{"formula": "a 6-layer stack of WS2 in AbA BcB CaC AbA BcB AbA stacking", "case": "sites lettered from the bottom, anions in capitals", "xc": "rev-vdW-DF2", "remark": "not checked against measurements", "difference in mean electrostatic potential at the atomic sites (layer 2 minus layer 1, counted from the bottom) [mV]": -52.2, "difference in mean electrostatic potential at the atomic sites (layer 3 minus layer 2, counted from the bottom) [mV]": -61.0, "difference in mean electrostatic potential at the atomic sites (layer 4 minus layer 3, counted from the bottom) [mV]": -61.1, "difference in mean electrostatic potential at the atomic sites (layer 5 minus layer 4, counted from the bottom) [mV]": -60.4, "difference in mean electrostatic potential at the atomic sites (layer 6 minus layer 5, counted from the bottom) [mV]": 51.4}
{"formula": "GaS, 4 layers, AbbA CaaC AccA CbbC stacking order", "case": "site letters run upward through the stack, cations lowercase and anions uppercase", "xc": "optB86b-vdW", "remark": "not checked against measurements", "difference in mean electrostatic potential at the atomic sites (layer 2 minus layer 1, counted from the bottom) [mV]": 21.7, "difference in mean electrostatic potential at the atomic sites (layer 3 minus layer 2, counted from the bottom) [mV]": 0.0, "difference in mean electrostatic potential at the atomic sites (layer 4 minus layer 3, counted from the bottom) [mV]": -21.7}
{"formula": "a 6-layer stack of MoS2 in AbA BcB AbA BcB CaC BcB stacking", "case": "sites lettered from the bottom, anions in capitals", "xc": "rev-vdW-DF2", "remark": "not checked against measurements", "difference in mean electrostatic potential at the atomic sites (layer 2 minus layer 1, counted from the bottom) [mV]": -51.5, "difference in mean electrostatic potential at the atomic sites (layer 3 minus layer 2, counted from the bottom) [mV]": 60.6, "difference in mean electrostatic potential at the atomic sites (layer 4 minus layer 3, counted from the bottom) [mV]": -62.3, "difference in mean electrostatic potential at the atomic sites (layer 5 minus layer 4, counted from the bottom) [mV]": -61.7, "difference in mean electrostatic potential at the atomic sites (layer 6 minus layer 5, counted from the bottom) [mV]": 51.4}
{"formula": "AbA CaC AbA BcB CaC AbA-stacked 6-layer WSe₂", "case": "site letters run upward through the stack, cations lowercase and anions uppercase", "xc": "r2SCAN+rVV10", "remark": "not checked against measurements", "difference in mean electrostatic potential at the atomic sites (layer 2 minus layer 1, counted from the bottom) [mV]": 53.8, "areal density of electrons transferred upward from layer 1 to layer 2 [×10¹² cm⁻²]": -1.51, "difference in mean electrostatic potential at the atomic sites (layer 3 minus layer 2, counted from the bottom) [mV]": -47.7, "areal density of electrons transferred upward from layer 2 to layer 3 [×10¹² cm⁻²]": 1.48, "difference in mean electrostatic potential at the atomic sites (layer 4 minus layer 3, counted from the bottom) [mV]": -48.9, "areal density of electrons transferred upward from layer 3 to layer 4 [×10¹² cm⁻²]": 1.45}
{"formula": "a 6-layer stack of BN in Ab Bc Ca Bc Ca Ab stacking", "case": "sites lettered from the bottom, anions in capitals", "xc": "r2SCAN+rVV10", "remark": "not checked against measurements", "difference in mean electrostatic potential at the atomic sites (layer 2 minus layer 1, counted from the bottom) [mV]": 143.3, "areal density of electrons transferred upward from layer 1 to layer 2 [×10¹² cm⁻²]": -3.27, "difference in mean electrostatic potential at the atomic sites (layer 3 minus layer 2, counted from the bottom) [mV]": 122.5, "areal density of electrons transferred upward from layer 2 to layer 3 [×10¹² cm⁻²]": -3.24, "difference in mean electrostatic potential at the atomic sites (layer 4 minus layer 3, counted from the bottom) [mV]": -117.4, "areal density of electrons transferred upward from layer 3 to layer 4 [×10¹² cm⁻²]": 3.31}